Relaxed structures from a DFT study of the gas-phase ligand exchange Ir(hfac)(CO)2 + SiH3N(CH3)2 → Ir(N(CH3)2)(CO)2 + SiH3OC(CF3)(CHC(CF3)(O)); hfac: hexafluoroacetylacetonate

They can include metastable forms and fragments. Learned potentials proposed many of the starting structures.

The products' complex (9 C, 6 F, 10 H, 1 Ir, 1 N, 4 O and 1 Si atoms, singlet), relaxed in ωB97X-D3(BJ):
32
pbc="F F F"
Ir 2.479 -1.376 0.447
C 4.031 -1.207 1.47
O 4.967 -1.091 2.117
C 3.384 -2.274 -0.94
O 3.92 -2.82 -1.791
O -1.73 -0.26 0.425
C -2.292 0.882 0.413
C -1.655 2.115 0.397
H -2.234 3.034 0.389
C -0.26 2.147 0.209
O 0.503 1.156 0.204
C 0.449 3.488 -0.081
F 1.009 3.447 -1.299
F 1.411 3.704 0.822
F -0.401 4.525 -0.047
C -3.829 0.8 0.351
F -4.398 2.014 0.315
F -4.203 0.131 -0.749
F -4.298 0.149 1.422
C 0.02 -2.769 -0.567
H 0.116 -3.309 0.38
H -1.046 -2.733 -0.851
H 0.578 -3.315 -1.344
N 0.559 -1.399 -0.44
C 0.496 -0.745 -1.759
H 1.039 0.205 -1.753
H -0.554 -0.564 -2.047
H 0.957 -1.401 -2.514
Si -0.038 -0.542 1.101
H -0.377 -1.822 1.78
H 1.623 -0.559 1.683
H -0.227 0.39 2.256

The products' complex (9 C, 6 F, 10 H, 1 Ir, 1 N, 4 O and 1 Si atoms, singlet), relaxed in ωB97X-D3(BJ):
32
pbc="F F F"
Ir -0.159 2.802 0.595
C 0.952 4.299 0.677
O 1.649 5.206 0.706
C -1.308 3.472 1.931
O -2.014 3.864 2.741
O -0.514 -1.08 -1.346
C 0.245 -2.101 -1.316
C 1.428 -2.228 -0.603
H 2.002 -3.149 -0.648
C 1.772 -1.215 0.314
O 1.189 -0.117 0.447
C 2.93 -1.438 1.311
F 2.464 -1.37 2.567
F 3.513 -2.635 1.146
F 3.861 -0.492 1.151
C -0.307 -3.29 -2.124
F -0.491 -2.934 -3.401
F 0.521 -4.345 -2.097
F -1.488 -3.673 -1.616
C -1.342 0.141 1.442
H -0.407 0.088 2.005
H -2.117 0.567 2.099
H -1.653 -0.878 1.151
N -1.195 0.991 0.247
C -2.532 1.218 -0.339
H -3.198 1.657 0.42
H -2.468 1.905 -1.189
H -2.962 0.262 -0.684
Si 0.095 0.635 -1.047
H 0.864 2.158 -0.615
H 1.376 0.424 -1.791
H -0.707 1.255 -2.136
